According to r2SCAN meta-GGA, Sc₃MgRh (No. 12) has a principal EFG component Vzz at the Mg site of 0.35 ×10²¹ V/m², an asymmetry parameter η of the Mg EFG tensor of 0.25, a magnitude of the Mg quadrupole coupling constant of 1.71 MHz, a highest zero-field quadrupole resonance frequency of the Mg nuclei of 0.506 MHz, a principal EFG component Vzz at the Rh site of -2.31 ×10²¹ V/m² and an asymmetry parameter η of the Rh EFG tensor of 0.67.
According to r²SCAN+rVV10, AgCuGa2Te2Se2 (C2) has a principal EFG component Vzz at the Ag site of -1.85 ×10²¹ V/m², an asymmetry parameter η of the Ag EFG tensor of 0.46, a principal EFG component Vzz at the Cu site of 1.43 ×10²¹ V/m², an asymmetry parameter η of the Cu EFG tensor of 0.58, a magnitude of the Cu quadrupole coupling constant of 7.63 MHz and a highest zero-field quadrupole resonance frequency of the Cu nuclei of 4.02 MHz.
According to r2SCAN meta-GGA, SrLa₅Zn₆ (No. 65) has a principal EFG component Vzz at the Sr site of -0.55 ×10²¹ V/m², an asymmetry parameter η of the Sr EFG tensor of 0.76, a magnitude of the Sr quadrupole coupling constant of 4.09 MHz and a highest zero-field quadrupole resonance frequency of the Sr nuclei of 0.648 MHz.
At the r2SCAN meta-GGA level, Nb₂VB₆ (No. 191) shows a principal EFG component Vzz at the Nb site of 5.25 ×10²¹ V/m², an asymmetry parameter η of the Nb EFG tensor of 0.02, a magnitude of the Nb quadrupole coupling constant of 40.6 MHz, a highest zero-field quadrupole resonance frequency of the Nb nuclei of 6.77 MHz, a principal EFG component Vzz at the V site of -1.36 ×10²¹ V/m² and an asymmetry parameter η of the V EFG tensor of 0.05.
At the r²SCAN+rVV10 level, TlSnAsTe₃ (No. 11) shows a principal EFG component Vzz at the Tl site of 8.36 ×10²¹ V/m², an asymmetry parameter η of the Tl EFG tensor of 0.59, a principal EFG component Vzz at the Sn site of 0.89 ×10²¹ V/m², an asymmetry parameter η of the Sn EFG tensor of 0.89, a principal EFG component Vzz at the As site of -14.2 ×10²¹ V/m² and an asymmetry parameter η of the As EFG tensor of 0.28.
At the r2SCAN meta-GGA level, NbPd₂Zn₃ (No. 123) shows a principal EFG component Vzz at the Nb site of 6.92 ×10²¹ V/m², an asymmetry parameter η of the Nb EFG tensor of 0.00, a magnitude of the Nb quadrupole coupling constant of 53.5 MHz, a highest zero-field quadrupole resonance frequency of the Nb nuclei of 8.92 MHz, a principal EFG component Vzz at the Pd site of 2.98 ×10²¹ V/m² and an asymmetry parameter η of the Pd EFG tensor of 0.00.
At the r2SCAN meta-GGA level, LaPd₃Al₂ (No. 63) shows a principal EFG component Vzz at the La site of 5.49 ×10²¹ V/m², an asymmetry parameter η of the La EFG tensor of 0.76, a magnitude of the La quadrupole coupling constant of 27.4 MHz, a highest zero-field quadrupole resonance frequency of the La nuclei of 5.50 MHz, a principal EFG component Vzz at the Al site of 0.89 ×10²¹ V/m² and an asymmetry parameter η of the Al EFG tensor of 0.92.
According to r²SCAN+rVV10, CsCoUS₃ (No. 63) has a principal EFG component Vzz at the Cs site of 7.93 ×10²¹ V/m², an asymmetry parameter η of the Cs EFG tensor of 0.57, a magnitude of the Cs quadrupole coupling constant of 0.658 MHz, a highest zero-field quadrupole resonance frequency of the Cs nuclei of 0.136 MHz, a principal EFG component Vzz at the Co site of 4.60 ×10²¹ V/m² and an asymmetry parameter η of the Co EFG tensor of 0.43.
According to r2SCAN meta-GGA, Li6O(AsO4)Br (F-43m) has a principal EFG component Vzz at the Li site of 0.29 ×10²¹ V/m², an asymmetry parameter η of the Li EFG tensor of 0.93, a magnitude of the Li quadrupole coupling constant of 0.282 MHz, a highest zero-field quadrupole resonance frequency of the Li nuclei of 0.160 MHz, a principal EFG component Vzz at the As site of 0.00 ×10²¹ V/m² and a principal EFG component Vzz at the Br site of 0.00 ×10²¹ V/m².
According to r2SCAN meta-GGA, Hf₃Co (No. 44) has a principal EFG component Vzz at the Co site of 5.25 ×10²¹ V/m², an asymmetry parameter η of the Co EFG tensor of 0.91, a magnitude of the Co quadrupole coupling constant of 53.3 MHz and a highest zero-field quadrupole resonance frequency of the Co nuclei of 10.4 MHz.
At the r²SCAN+rVV10 level, CsHgInI4 (P21/m) shows a principal EFG component Vzz at the Cs site of -2.82 ×10²¹ V/m², an asymmetry parameter η of the Cs EFG tensor of 0.16, a magnitude of the Cs quadrupole coupling constant of 0.234 MHz, a highest zero-field quadrupole resonance frequency of the Cs nuclei of 0.050 MHz, a principal EFG component Vzz at the In site of -3.69 ×10²¹ V/m² and an asymmetry parameter η of the In EFG tensor of 0.73.
At the r2SCAN meta-GGA level, PbTiO3 (P2/c) shows a principal EFG component Vzz at the Pb site of -31.2 ×10²¹ V/m², an asymmetry parameter η of the Pb EFG tensor of 0.35, a principal EFG component Vzz at the Ti site of -3.21 ×10²¹ V/m², an asymmetry parameter η of the Ti EFG tensor of 0.59, a magnitude of the Ti quadrupole coupling constant of 19.2 MHz and a highest zero-field quadrupole resonance frequency of the Ti nuclei of 3.96 MHz.